Computed values

formula & space group & case & theory & remark & result \\
\hline
H migration along a Σ3 [1-10](111) symmetric tilt boundary of bcc-W & - & - & PBEsol & the same calculation in r2SCAN missed its lab check & Ea along [1-10], with any defect formation energy included 0.81 eV; Ea along [11-2], with any defect formation energy included 0.81 eV; activation energy difference relative to bulk diffusion, along the easiest direction 0.61 eV; Qgb − Qv + E_seg (minimum over directions, E_seg < 0 for segregation) -0.60 eV \\
cubic AlIr & Pm-3m & sodium on the iridium site & PBEsol on r2SCAN geometries & not checked against measurements & solution energy of Na relative to bulk Na and bulk Ir 2.73 eV \\
hexafluorobutadiene adsorbed on a free monolayer of WS2 & - & molecularly adsorbed at 0.72 per nm² & r2SCAN+rVV10 & - & nearest nonbonded approach of adsorbate C to surface S 3.45 angstrom \\
As_Ga defect near the Al2O3-on-In0.5Ga0.5As(110) interface & - & 5.0 Å into the In0.5Ga0.5As from interface 2, the lower (110) face of In0.5Ga0.5As against Al2O3, at a site bonded to 4 As, Fermi level at the VBM of In0.5Ga0.5As, against grey As and α-Ga & HISS & one site in one model; a hybrid's energy for a metal is a doubtful reference; not checked against measurements & defect formation energy in charge state +2 1.66 eV; defect formation energy in charge state +1 1.90 eV; defect formation energy in charge state 0 2.48 eV \\
amorphous 10:1:1 indium-gallium-zinc oxide & - & Zn atom (bonded to 4 O at 1.92 to 2.02 Å), defect-free quenched configuration #6 & r2SCAN with semicore states & such values missed their lab check; a learned potential made the glass & nuclear quadrupole coupling constant C_Q of ⁶⁷Zn -18.4 MHz \\
hydroxylated α-cristobalite SiO2(101) (single silanols, 4.9 OH/nm²) & - & reaction O-Si(NMe2)3* + NH3 → O-Si(NH2)(NMe2)2* + HNMe2 (co-reactant's ligand exchange; following O-H* + Si(NMe2)4 → O-Si(NMe2)3* + HNMe2; the grafted Si is bonded to one O of the surface), 1.63 nm² surface cell & rev-vdW-DF2//r2SCAN+rVV10 & not checked against measurements & initial-state adsorption energy ΔE_ads (negative if energetically favourable) -0.65 eV; reaction energy from separated reactants to separated products -0.02 eV; ΔE_rxn (separated reactants → separated products, best site found) -0.12 eV; energy of the adsorbed products relative to the separated reactants, prior to desorption -0.57 eV; energy change on desorption of the product molecule (adsorbed → gas) 0.56 eV \\
m-zirconium dioxide & - & Mn_i diffusion, path: the lowest for long-range travel along one line, charge +2 & r²SCAN & a change of spin could lower the barrier; a rival form or path lies close; the supercell may bias an open shell's anisotropy; not checked against measurements & migration barrier at a hydrostatic volumetric strain of -1.5% 3.219 eV; migration barrier at a hydrostatic volumetric strain of +1.5% 3.058 eV; Em at -2% biaxial (001) in-plane strain 3.206 eV; Em at +2% biaxial (001) in-plane strain 3.022 eV; migration barrier Em, uniaxially stressed along [100] to -1% strain 3.132 eV; migration barrier Em, uniaxially stressed along [100] to +1% strain 3.156 eV \\
HCOOH(ads) → HCOO(ads) + H(ads) on Mo(321) at a Br precoverage of 6.3 nm⁻² & - & 1.11 nm² surface supercell & harmonic transition-state theory on RPBE//rev-vdW-DF2 & the reactant is unbound in this method, so this means little & 200 °C forward rate constant, log10(k/s⁻¹) 13.0; 300 °C forward rate constant, log10(k/s⁻¹) 13.1; 400 °C forward rate constant, log10(k/s⁻¹) 13.1 \\
beta-gallium(III) oxide & C2/m & pair made of a vacancy on the oxygen sublattice and nitrogen on the oxygen site, O sites with 3 Ga ligands, mean bond length 1.91 Å, and 4 Ga ligands, mean bond length 2.01 Å, net spin moment 0 μB when the charge is +1 and 1 μB when it is 0, metastable geometry at charge +1 & r²SCAN & one charge is never the lowest (negative U); one vibration describes it poorly; from an extrapolated curve; such values missed their lab check & HR factor, q = 0, starting at the q = +1 geometry 100 \\
cubic calcium fluoride & - & chromium at an interstitial site & r²SCAN & - & chromium Bader net charge at a total defect charge of -4 -2.02 e \\
single gallium atom in place of N in the top plane of the TiN (100) surface & - & Ga moves off-site on relaxation & BEEF-vdW on rescaled rev-vdW-DF2 geometries & the same calculation in rev-vdW-DF2 missed its lab check on pure metals; run without spin, though it may be magnetic & Ga-for-N substitution energy relative to gas-phase GaH3 less 3/2 H2 (Ga source) and gas-phase NH3 less 3/2 H2 (N sink) 0.59 eV; seg. energy (ref. like site at depth 4.3 Å, negative favors this site) -4.50 eV \\
aqueous reaction H5FO9Si6 (SMILES F[Si]12O[SiH]3O[SiH]4O[SiH](O3)O[SiH](O[SiH](O4)O1)O2) + H2O → H7FO10Si6 (SMILES O[SiH]1O[SiH]2O[SiH](O1)O[SiH]1O[SiH](O2)O[Si](O)(F)O1) & - & 1 M undissociated species in pure water, implicit solvent only & DLPNO-CCSD(T)/CBS//B3LYP-D4 plus ωB97M-V/SMD solvation & checked against only a few measurements & reaction free energy at 25 °C 9.4 kJ mol⁻¹ \\
GaF3 bulk phase & R-3c & etch reaction GaF3(s) + 2 THF(g) → GaF3(THF)2(g) & r2SCAN+rVV10 & - & overall energy of reaction per atom etched 0.53 eV \\
zinc-blende indium(III) phosphide & - & pair made of sulfur on the phosphorus site and antisite phosphorus on the indium sublattice, charge +1, C3v symmetry, local vibrational mode: the 2nd highest of 6 found about its light atoms & HSE06 at r2SCAN's lattice & further local modes may be missing & harmonic frequency calculated in the 64-atom host supercell with one k-point 375 cm^-1 \\
V_O near the a-Al2O3/a-SiO2 interface & - & 5.2 Å into the amorphous Al2O3 from interface 1, total charge +2, reaction: H in the O vacancy + H on a nearby anion → the vacancy + H2 & HISS & one path at one site in one model; an end point may not be fully relaxed; may include a change elsewhere in the stack; not checked against measurements & forward activation energy 0.57 eV \\
β-Si3N4(0001) with 6.0 NH2 and 6.0 NH per nm² & - & band of the symmetric N-H stretch of NH2 bonded to Hf (3 modes per cell) at the reacting site after the step N-HfCl(NH2)2* + NH3 → N-Hf(NH2)3* + HCl (earlier: HfCl4 binds at N-H and loses Cl as HCl, then NH3 replaces the grafted group's Cl with NH2, releasing HCl (twice)), 1.5 nm² cell & r2SCAN+rVV10 & not checked against measurements; the product may have lower forms & IR intensity per cell with the field normal to the surface 0.4 km/mol \\